Computed values

formula & case & method & remark & Bader charge of Cu (ground state) [e] & Bader charge of Cu (with the core hole, counting its charge) [e] \\
\hline
bare Cu(100) & surface Cu atom (bonded to 8 Cu, and to N of the adsorbate; 0.1 Å above the adsorbate-free surface's top heavy atom; one of 2 alike) beside the adsorbed product of the step NH3 → NH2* + H* (NH3 dissociates at a bond to H), coverage 0.99 per nm² & r2SCAN on r2SCAN+rVV10 geometries & the product may have lower forms & 0.22 & 0.70 \\